DFT results

r2SCAN+rVV10 gives InMe3 adsorbed on Si(111), with one F on each top Si atom (molecular adsorption, coverage 0.87 nm⁻²) (remark: an idealized termination) a net charge of the adsorbed species by Bader partitioning of 0.03 e and a vacuum-level change caused by the adsorbate of 0.11 eV.
r2SCAN gives NiAl (CsCl prototype), Σ3 (111)[1-10] symmetric tilt grain boundary, Zn on Ni site (site of lowest segregation energy, one solute atom per 0.57 nm²) a smallest Zn-Ni spacing around the Zn solute of 2.30 angstrom, a smallest Zn-Al spacing around the Zn solute of 2.49 angstrom, a Zn solute charge from Bader analysis of -1.05 e and a volume of the Voronoi polyhedron around the Zn solute of 12.9 Å^3.
HSE06 predicts that Cr on Al's site in α-Al2O3 in R-3c (charge +2, spin 1/2, about C1 symmetry, nucleus: O with 3 Al at 1.88 to 2.02 Å and 1 Cr at 1.94 Å, 1.94 Å from the atom with the most spin) has an isotropic ¹⁷O hyperfine constant A_iso of 1.82 MHz, a ¹⁷O anisotropic hfi parameter (A∥ − a)/2 of 3.41 MHz, a ¹⁷O quadrupole coupling constant of -3.50 MHz, a η of 0.88, a net spin within the atom's Voronoi cell of -0.007 electrons and a net p-electron spin within the atom's projector augmented-wave sphere of -0.012 electrons.
PBEsol on HSE06 geometries gives Al-site Ca paired with Al-site Si in w-AlN (charge +1, spin 1/2, about C1 symmetry, nucleus: N with 4 Al at 1.86 to 1.91 Å, 2.79 Å from the atom with the most spin) an a_iso(¹⁴N) of 1.92 MHz, a dipolar hyperfine coupling T of ¹⁴N (A∥ = A_iso + 2T) of 4.07 MHz, a ¹⁴N nuclear quadrupole coupling constant of -0.14 MHz and a net spin within the atom's Voronoi cell of 0.076 electrons.
all-electron r2SCAN ΔSCF on r2SCAN+rVV10 geometries gives a Si atom (bonded to 3 Cl and Si; one of 2 alike) of gaseous hexachlorodisilane (Si2Cl6) (isolated molecular species) a Si 2p3/2 chemical shift referenced to the silicon atom bonded to 4 H in the free SiH4 molecule of 1.94 eV.
PBEsol on r2SCAN geometries predicts that Ca solute in cubic RuAl in Pm-3m (rich limits from the elemental reference phases or the onset of spontaneous vacancy formation, neglecting secondary compound phases) (remark: the same calculation in r2SCAN missed its lab check; this route is in doubt) has an activation energy for Ru-vacancy-mediated diffusion at equilibrium under Ru-rich conditions, referenced to the most stable site of 3.84 eV, an activation energy for Al-vacancy-mediated diffusion at equilibrium under Ru-rich conditions, referenced to the most stable site of 5.57 eV, an activation energy for Ru-vacancy-mediated diffusion at equilibrium under Al-rich conditions, referenced to the most stable site of 2.48 eV and an activation energy for Al-vacancy-mediated diffusion at equilibrium under Al-rich conditions, referenced to the most stable site of 9.23 eV.
rev-vdW-DF2 gives the Bi_2 cluster on H-terminated 4H-SiC(0001) (one H per top-layer Si atom) (putative global minimum, unreacted with the surface) (remark: the same calculation in r2SCAN+rVV10 missed its lab check; rests on an intact structure that is metastable against reacting with the surface) an energy released per atom when isolated adatoms aggregate into the cluster (positive if exothermic) of 1.43 eV and an energy required to detach a single atom from the cluster onto the bare surface as an isolated adatom of 2.86 eV.
optB88-vdW//rev-vdW-DF2 predicts that HCOOH* → COOH* + H* on Mo(110) precovered with 6.2 O/nm² (A = 1.12 nm²) (remark: the same calculation in rev-vdW-DF2 missed its lab check on clean surfaces' barriers; the barrier may be too high, as the path starts above the reactants' lowest state; the layer rearranges into a higher form than its reference, and a lower one may exist) has an intrinsic activation energy of the surface step, from the adsorbed reactant of 0.52 eV.